First-principles data

Task: estimate the r2SCAN+rVV10 result for the (001) tetragonal Ta2Cr surface (No. 139) (19.3 Å film).
Answer: WF 4.31 eV

Q: What does r2SCAN+rVV10 give for the (10-10) rhombohedral CuPtF6 surface (No. 148) (5.8 Å film)?
A: The valence band maximum below the vacuum level is 8.86 eV.

Task: estimate the HISS result for Na2MnZrSe4 (P2/m) (remark: not the ground state).
Answer: theoretical widest gap in the density of states around EF 1.003 eV, theoretical HOMO-LUMO gap 1.003 eV and maximum site-projected spin moment 4.658 μB

Task: estimate the DFT (PBEsol) result for a neutral Nb vacancy in BaSnNb2O8 (P-1) (36-atom cell).
Answer: cell spin magnetic moment 1 μB and maximum site-projected spin moment 0.273 μB